PbMgKCs (P2_1/m) by r2SCAN meta-GGA => K_0 12 GPa
NbZnCd2In3 (C2/m) by MACE-MPA-0 (machine-learned potential) => K_0 72 GPa
VPtAl (P63/mmc) by r2SCAN meta-GGA => K_0 163 GPa
Bi2GaIn (C2/m) by PET-MAD-S 1.6 (machine-learned potential) => K_0 37 GPa
CrHf3Ta2N6 (C2/m) by PET-OMat-S (machine-learned potential) => K_0 259 GPa
Cd2TaTi3C2 (P3m1) by GGA-PBEsol => K_0 137 GPa
Sc3CP (Cmcm) by GGA-PBEsol => K_0 116 GPa
Pd4Pt3Fe8Mn (P4mm) by GGA-PBEsol => K_0 203 GPa